r2SCAN gives Nb4V2Si5 (No. 72) a DOS at the Fermi level of 0.56 per eV per atom.
r2SCAN+U predicts that W3O8 (Pbam) has a DOS at the Fermi level of 0.068 per eV per atom.
r2SCAN predicts that LaTiPt2Zn (No. 119) has a DOS at the Fermi level of 0.93 per eV per atom.
r2SCAN+rVV10 predicts that Nb2PtSe4S2 (No. 12) has a DOS at the Fermi level of 0.14 per eV per atom.
r2SCAN gives Ti2Fe2Co2InAl (No. 115) a DOS at the Fermi level of 0.38 per eV per atom.
r2SCAN predicts that Zr2Pd2Cu2InAl (No. 115) has a DOS at the Fermi level of 0.37 per eV per atom.
r2SCAN gives Nb8W2Mo (C2/m) a DOS at the Fermi level of 0.93 per eV per atom.
r2SCAN gives Ba3Rh2Ga4 (C2/m) a DOS at the Fermi level of 0.63 per eV per atom.
r2SCAN predicts that Hf6FeRu5 (No. 71) has a DOS at the Fermi level of 0.21 per eV per atom.
r2SCAN gives CuAu (C2/m) a DOS at the Fermi level of 0.25 per eV per atom.
r2SCAN predicts that WMoSn (No. 139) has a DOS at the Fermi level of 0.26 per eV per atom.
r2SCAN predicts that BaCu2In5 (Immm) has a DOS at the Fermi level of 0.32 per eV per atom.
r2SCAN gives Sc2PtAg (No. 225) a DOS at the Fermi level of 0.62 per eV per atom.
r2SCAN gives Hf3Ni2Rh (No. 65) a DOS at the Fermi level of 0.64 per eV per atom.
r2SCAN predicts that SrCa6Ni2 (No. 71) has a DOS at the Fermi level of 0.78 per eV per atom.
r2SCAN gives Ba2Ca3Rh2 (No. 12) a DOS at the Fermi level of 0.56 per eV per atom.
r2SCAN predicts that GaCr3S6 (No. 156) has a DOS at the Fermi level of 0.063 per eV per atom.
r2SCAN gives VMnIrZn (No. 216) a DOS at the Fermi level of 0.68 per eV per atom.
r2SCAN gives Pt5AuZn2 (No. 55) a DOS at the Fermi level of 0.77 per eV per atom.
r2SCAN gives LaNi3Si2 (No. 194) a DOS at the Fermi level of 0.60 per eV per atom.
r2SCAN+U predicts that Ca2YMn3O9 (No. 62) has a DOS at the Fermi level of 0.13 per eV per atom.
r2SCAN gives Zr6CoIn2 (No. 189) a DOS at the Fermi level of 0.84 per eV per atom.
r2SCAN gives La2Cu3AgSn4 (P-4m2) a DOS at the Fermi level of 0.35 per eV per atom.
r2SCAN gives TiNbAlC (No. 186) a DOS at the Fermi level of 0.32 per eV per atom.
r2SCAN gives LaIr3Ge2 (P6/mmm) a DOS at the Fermi level of 0.22 per eV per atom.
r2SCAN gives ScNbMn4 (No. 160) a DOS at the Fermi level of 0.75 per eV per atom.
r2SCAN+rVV10 predicts that Ba2MgAu3Bi4 (No. 115) has a DOS at the Fermi level of 0.15 per eV per atom.
r2SCAN gives ThTc2 (No. 194) a DOS at the Fermi level of 0.74 per eV per atom.
r2SCAN gives WFe2P12 (No. 60) a DOS at the Fermi level of 0.039 per eV per atom.
r2SCAN predicts that CaLaIrPd (F-43m) has a DOS at the Fermi level of 0.21 per eV per atom.
r2SCAN+rVV10 gives Y2GeSe (No. 141) a DOS at the Fermi level of 0.12 per eV per atom.
r2SCAN gives Ba2Ga7Si (No. 115) a DOS at the Fermi level of 0.24 per eV per atom.